Simulation summary

HSE06 on r2SCAN geometries gives an In atom (bonded to 5 O at 2.09 to 2.22 Å) in amorphous InGaZnO4 (defect-free, quenched sample 5) (remark: such values missed their lab check, which had only other elements; a learned potential made the glass) a ¹¹⁵In nuclear quadrupole coupling constant (C_Q) of 286 MHz.